orthorhombic Fe1 O1 Pr1 S2(121) surface in No. 57
functional: r2SCAN meta-GGA
remark: may be polar
E$_{surf}$: 0.77 J m⁻²

tetragonal Ge3 K4 Pb1 in No. 82
functional: r2SCAN meta-GGA
r2SCAN Boltzmann-transport lattice thermal conductivity κ$_{l}$ along the best-conducting direction at 300 K: 0.32 W/m-K

trigonal Ga2 Mg1 N2 in No. 156
functional: r2SCAN meta-GGA
bulk elastic modulus: 133 GPa

HoNiC2 in Amm2
functional: DFT (PBEsol)
intrinsic (phonon-limited) resistivity along the easy transport direction at 300 K: 35.56 uOhm cm
ρ$_{max}$/ρ$_{min}$ over crystal directions: 3.44
phonon-limited electrical resistivity at 77 K from the Ziman formula: 8.91 uOhm cm
phonon-limited temperature coefficient of resistivity α (300 K): 0.402 % per K
Drude transport lifetime τ$_{tr}$ at T = 300 K: 7.5 fs
DFT-PBEsol intraband plasma frequency: 3.19 eV

trigonal Br3 Cl4 Nb3 Te1 in No. 156
functional: r²SCAN+rVV10
formation enthalpy: -1.32 eV per atom

RhTa13O34 in P-1
functional: r²SCAN+rVV10
cell volume per atom: 11.7 Å³/atom

trigonal B6 Be12 Si1 in No. 156
functional: r2SCAN meta-GGA
total magnetic moment per atom: 0.00 μB/atom

trigonal In1 S4 Sc1 Tl2 in No. 164, temperature: 300
functional: self-consistent phonons (a learned potential corrected by r²SCAN+rVV10, on DFT's structure as the potential relaxed it when warm)
static frequency of the softest supercell mode at 300 K from SCPH with an r2SCAN-corrected MLIP: 20 cm-1
static frequency of the softest cell-doubling mode at 300 K (SCPH, r2SCAN-corrected potential): 20 cm-1
static SCPH frequency of the lowest zone-center optical mode at 300 K using an r2SCAN-corrected MLIP: 33 cm-1
anharmonicity score σ^A at 300 K from SCPH using an r2SCAN+rVV10-corrected MLIP: 0.26
SCPH volume V at T = 300 K with an interatomic potential corrected to the r2SCAN level: 23.65 Å³/atom
vibrational free energy F$_{vib}$ at T = 300 K (SCPH, r²SCAN-corrected ML potential): -35.9 meV atom⁻¹

tetragonal Ag2 Be1 Ge1 O4 in No. 82
functional: strained cells' stresses (r²SCAN)
longitudinal modulus used as AMSET input: 173 GPa

GeAs2S in Pmn21
functional: r²SCAN+rVV10
formation enthalpy: -0.14 eV per atom

antipolar orthorhombic HfO$_{2}$, temperature: 300
functional: HSE06 hybrid DFT
lattice thermal cond. κ$_{latt}$ ∥ c (T = 300 K, HSE06, Boltzmann eq.): 14.73 W/m-K
lab value: HfO2 (phase not stated): thermal conductivity 1.14 W/(m K) (298 to 698 K)

rhombohedral Ca1 S2 Tl2 in No. 166
functional: HSE06 hybrid DFT
theoretical bandgap: 1.64 eV

orthorhombic Ba5 Cu4 Pd4 in No. 71
functional: r²SCAN+rVV10
total magnetic moment per atom: 0.00 μB/atom

orthorhombic O3 Rb2 Sn2 in No. 59
functional: TASK
theoretical E$_{g}$^dir − E$_{g}$ (TASK): 0.00 eV

Ti5HgB8 in R-3m
functional: r2SCAN meta-GGA
line resistivity at 8 nm linewidth and 300 K (square cross-section, r2SCAN): 30.2 uOhm cm

rhombohedral Cs3 Mg3 O16 V1 W3 in No. 161
functional: r²SCAN+U
formation enthalpy: -2.49 eV per atom